Calculated properties

Q: What does r²SCAN+rVV10 give for the reaction La-O + H2 → La-H + H-O of one molecule with one La-O bond in La₂O₃ (amorphous) (at one 2.44 Å bond picked for a low transition state, with the attacked La bonded to 6 O, and the leaving O to 4 La at angles of 90°, 119° and 137° to the bond, in the product) (remark: a learned potential made the glass; other bonds change too; the attacked bond doesn't fully break)?
A: The Bader effective charge of the La being attacked is 2.08 e, the net Bader charge on the departing O is -1.37 e, the partial charge (Bader) on the attacking H of the molecule is -0.64 e and the transferred-H Bader charge is 0.53 e.

Task: estimate the r²SCAN+rVV10 result for the reaction La-O + HBr → La-Br + H-O of one molecule with one La-O bond in La₂Si₂O₇ (amorphous) (one bond picked for a low TS: La–O = 2.41 Å, attacked La CN 7 (O), leaving O with 1 Si and 2 La, angles to bond 97° and 121°, in the product) (remark: a learned potential made the glass; other bonds change too; the molecule falls apart with no barrier; the attacked bond doesn't fully break).
Answer: Bader effective charge of the La being attacked 2.22 e, net Bader charge on the departing O -1.48 e, Bader charge of the molecule-derived Br -0.70 e and transferred-H Bader charge 0.62 e